## monoclinic HfO₂ (P2₁/c), defect pair of Ta replacing Hf and S replacing O, charge -1, spin 1, on the O site with 3 Hf at a mean 2.08 Å, about C1 symmetry, nucleus: Ta with 6 O at 2.14 to 2.24 Å and 1 S at 2.33 Å, part of the defect and with the most spin
DD-PBE0 on HSE06 geometries results
remark: transition-metal guests' couplings missed their lab check; the orbital term is left out, and may be large; the isotropic part lacks core polarization
¹⁸¹Ta anisotropic hyperfine parameter b (A∥ = a + 2b): 20.6 MHz

## GaAlAs₂ (P-4m2) doped with silicon to 6.8×10²⁰ cm⁻³ (3.12% of the arsenic sites), ordered alloy, neutral dopants in a periodic supercell, undoped r2SCAN lattice parameters, without SOC
HSE06 on r2SCAN geometries results
remark: not checked against measurements
shift caused by doping in the lowest of the levels split from the top of the valence band: 0.126 eV
spectral weight carried by the lowest component of the split valence band maximum: 47 %
doping-induced shift of the second-lowest VBM-derived level: 0.169 eV
weight of the second-lowest split VBM level in the spectral function: 47 %

## a-GaZnO (Ga:Zn = 5:1), Ga atom (bonded to 4 O at 1.81 to 1.87 Å) (the 2nd highest in coupling of 3 such), quenched structure 5, no defects
HSE06 on r2SCAN geometries results
remark: such values missed their lab check; a learned potential made the glass; the sign means little, as η is near 1
gallium-71 quadrupolar coupling C_Q: -7.3 MHz

## clean Ni(111) single-crystal surface, ordered monolayer of the phosphonic acid C18H39O3P (R-PO(OH)2 → RPO3H* + ½ H2, R = octadecyl), surface density 4.81 molecules per nm², 1 in each cell
optB88-vdW on rev-vdW-DF2 geometries results
remark: not checked against measurements
per-molecule reaction energy ΔE_r (from the uncoated surface and gaseous reactant, ΔE_r < 0 favorable): -3.61 eV

## 4H-SiC (P6₃mc), defect pair of vanadium replacing Si and a C-on-Si antisite, 4H polytype, charge 0, C1 symmetry, local vibrational mode: the highest of 6, mostly of atoms other than the defect's C, in a phonon gap
r2SCAN results
fraction of the mode's kinetic energy on one C atom 1.67 Å from the defect C atom: 0.34
fraction of the mode's kinetic energy on one C atom 1.68 Å from the defect C atom: 0.13
fraction of the mode's kinetic energy on one C atom 1.69 Å from the defect C atom: 0.09
proportion of the vibrational mode's kinetic energy localised on the carbon of the defect: 0.06
fraction of the mode's kinetic energy on one C atom 1.63 Å from the defect C atom: 0.04

## NbB₂ (niobium boride) (P6/mmm), Ti diffusion by exchange with a vacancy, Nb-site substitutional–vacancy pair, vacancy also on the Nb site
r2SCAN results
Bader charge on Ti at the saddle point: 1.43 e
m_Ti at the TS: 0 Bohr magnetons
relaxation volume at the saddle point: 0.4 Å³
closest Ti-B contact in the saddle-point configuration: 2.34 Å
closest Ti-Nb contact in the saddle-point configuration: 2.63 Å

## a-InGaZnO (In:Ga:Zn = 4:1:1), O atom (neighbours In at 2.06 Å (which has 5 O), Zn at 2.13 Å (5 O), In at 2.15 Å (6 O), In at 2.29 Å (7 O)), defect-free quenched configuration #7, spectral broadening 1 eV, measured ZnO peak used as the energy calibration standard
r2SCAN with half a core hole results
remark: such values missed their lab check; a learned potential made the glass
O K-edge onset energy (σ = 0.25 Mb): 531.39 eV
centroid energy of the O K-edge absorption spectrum between 528 and 548 eV: 538.66 eV
location of the 1st of 2 maxima in the O K-edge absorption cross-section: 533.7 eV
O K-edge XAS peak position (peak 2 of 2): 538.7 eV

## initially bare α-Al2O3(0001), after adsorbing 7.3 HF per nm², 1.37 nm² cell
r2SCAN+rVV10 results
remark: a rebuilt layer, which a real surface needn't reach
mean net atomic charge (Bader) of added F with 2 Al neighbors: -0.90 e
average F–Al bond length of added F bonded to 2 Al: 1.843 Å

## In3AlAs4 (P-43m), I on As's site, an ordered alloy
HSE06 results
upper limit of the stable charge-state range: 2 e
lowest stable charge state: 0.00 e

## W (Im3̄m), antimony impurity atoms dissolved
RPBE on r2SCAN geometries results
remark: the same calculation in r2SCAN missed its lab check on differences between solutes
equilibrium vacancy-mechanism diffusion activation energy Q, measured from its lowest-energy site: 4.55 eV

## InAl3As4 (P-43m), Re on Al's site, an ordered alloy, in the growth that favours it most, with chemical potentials relative to the elements of 0 eV for Re and -1.09 eV for Al
r2SCAN with HSE06 band edges results
remark: not checked against measurements
formation energy E_f of the defect with charge -3 for a Fermi level at the top of the valence band: 9.65 eV
E_form (E_F at midgap): 2.84 eV

## Cu(cod) adsorbed on Al/Cu-terminated θ-CuAl2(101), cod: 1,5-cyclooctadiene
rev-vdW-DF2 results
remark: this method missed its lab check
ΔE_f (vs. Cu(s), CH₄(g), H₂(g)): 7.47 eV